Calculated properties

Crystal	Space group	Case	Method	Result
alpha-BeO	-	point defect B_Be, relaxed off-site B configuration, -1 charge state	HSE06	distance r(B–O) to the 2 nearest O atoms adjacent to B or to its site before relaxation 1.52 angstrom; B–O stretching force constant for the 2 nearest O atoms among the neighbors of B and of its initial site 10.9 eV/Å²; B–O distance for the 3rd nearest O atom among the neighbors of B and of its initial site 1.56 angstrom; longitudinal spring constant between boron and its 3rd nearest oxygen atom among the neighbors of its relaxed and initial positions 6.7 eV/Å²; distance r(B–Be) to the 2 nearest Be atoms adjacent to B or to its site before relaxation 1.86 angstrom; B–Be stretching force constant for the 2 nearest Be atoms among the neighbors of B and of its initial site 9.4 eV/Å²
Ga1 In1 O4 Zn1	R3m, No. 160	point defect B_Ga, off-center boron in the +2 charge state, ordered host model	PBEsol	d(B–O) for the nearest O atom among the neighbours of B and of its original site 1.46 angstrom; longitudinal spring constant between boron and its nearest oxygen atom among the neighbors of its relaxed and initial positions 11.5 eV/Å²; interatomic distance from B to its 2nd nearest O among the neighbours of B and of its original site 1.52 angstrom; B–O bond-stretching force constant k (2nd closest O among the neighbours of B and of its original site) 9.3 eV/Å²; d(B–O) for the 3rd–4th closest O atoms among the neighbours of B and of its original site 1.52 angstrom; B–O stretching force constant for the 3rd to 4th nearest O among the neighbors of B and of its initial site 5.5 eV/Å²